DFT results

p(2×1)-O/W(110) (0.5 ML, threefold hollow), surface W atom (bonded to 2 O and 10 W, and to S of the adsorbate; 1.2 Å below the adsorbate-free surface's top heavy atom) beside the adsorbed product of the step H2S → SH* + H* (H2S dissociates at a bond to H), at a coverage of 0.88/nm²
functional: PBEsol ΔSCF on r²SCAN+rVV10 geometries
remark: its lab check passed, but had no case like this; the product may have lower forms
binding energy of the W 4f7/2 photoemission line (zero at the Fermi level, calibrated using one measured line): 31.73 eV
binding energy offset of the tungsten 4f7/2 photoemission peak from the substrate's own peak: 0.34 eV